r2SCAN gives InPd₂Pt₃ [Fddd] (under 2.5 GPa) a first-shell In bond distance (max.) of 2.846 Å and a ΔV/V of -1.154 %.
r2SCAN predicts that CrInO₂ [C2/m] (biaxial ε∥ = +1.5%, (010) plane) has a first-shell In bond distance (max.) of 2.292 Å and a strain perpendicular to the (010) plane of -0.779 %.
HSE06+D3 predicts that AlIn3Br12 [C2] (+0.8% biaxial strain in the (100) plane) has a first-shell In bond distance (max.) of 2.697 Å and a strain perpendicular to the (100) plane of -0.299 %.
r2SCAN gives Al₃In₃As₄P₂ [Cm] (under 1.5 GPa) a first-shell In bond distance (max.) of 2.655 Å and a ΔV/V of -2.028 %.
r2SCAN+D3(BJ) predicts that GaInS₃ [Cmc2₁] (uniaxially strained by -1% along [001]) has a first-shell In bond distance (max.) of 2.671 Å and an avg. transverse strain εT of 0.233 %.
r2SCAN predicts that BiAu₄In₂Sb [Amm2] has a first-shell In bond distance (max.) of 3.226 Å.
r2SCAN gives InTi₅ [Cmmm] (uniaxially strained by +1.5% along [010]) a first-shell In bond distance (max.) of 3.012 Å.
HSE06 predicts that HfIn₂SiO₇ [Cm] (uniaxially strained by -0.8% along [001]) has a first-shell In bond distance (max.) of 2.473 Å and an avg. transverse strain εT of 0.255 %.